Calculated properties

At the DFT-r2SCAN level, V$_4$Be$_2$C$_5$ (R$\bar{3}$m) shows a theoretical E$_g$ of 0.0 eV.
According to r2SCAN+D4, HfTa$_2$ (P$\bar{3}$m1) has a bulk elastic modulus of 161 GPa.